First-principles data

Within optB88-vdW//rev-vdW-DF2, HCOOH* → COOH* + H* on Rh(211) (remark: the same calculation in rev-vdW-DF2 missed its lab check) is found to have an energy barrier for the surface reaction from the adsorbed initial state of 0.23 eV and a transition-state level on the energy profile, with the gas-phase reactant as zero of -0.80 eV.
Within rev-vdW-DF2, loss of one H atom from adsorbed CH2CH to the surface, forming C2H2* and H*, on Si-terminated NbSi2(10-12) (remark: this method missed its lab check; the barrier may be far too high, as the path may not begin at the reactant's lowest pose) is found to have an energy barrier for the surface reaction from the adsorbed initial state of 0.64 eV.
Within RPBE//rev-vdW-DF2, the reaction C2H2* → 2 CH* on N-terminated ε-TaN(10-11) (remark: a much lower path may exist) is found to have an energy barrier for the surface reaction from the adsorbed initial state of 2.25 eV and a transition-state level on the energy profile, with the gas-phase reactant as zero of -0.67 eV.
Within RPBE//rev-vdW-DF2, the surface reaction cyclo[CCHCHCHCHCH](a) → CHCHCHCHCHC(a) on the Ni(111) facet is found to have an energy barrier for the surface reaction from the adsorbed initial state of 0.72 eV.
the elementary step SiH3N(CH3)2* + * → N(CH3)2* + SiH3* on tetragonal WSi2(112) with Si termination was studied in r²SCAN+rVV10//rev-vdW-DF2 (remark: the same calculation in rev-vdW-DF2 missed its lab check), where its energy barrier for the surface reaction from the adsorbed initial state equals 0.70 eV and its transition-state level on the energy profile, with the gas-phase reactant as zero equals -0.73 eV.
Within optB88-vdW//rev-vdW-DF2, CH3N(CH)NH2* → CH3NCH* + NH2* on Ru(0001) (remark: the same calculation in rev-vdW-DF2 missed its lab check) is found to have an energy barrier for the surface reaction from the adsorbed initial state of 0.17 eV.
the reaction AlHF* → AlF* + H* on W(110) was studied in optB88-vdW//rev-vdW-DF2 (remark: the same calculation in rev-vdW-DF2 missed its lab check), where its energy barrier for the surface reaction from the adsorbed initial state equals 0.09 eV.
Within RPBE//rev-vdW-DF2, the reaction Mo((CH3)3CN)(N(CH3)2)2* → Mo(N(CH3)2)2* + (CH3)3CN* on Mo(111) is found to have an energy barrier for the surface reaction from the adsorbed initial state of 0.16 eV.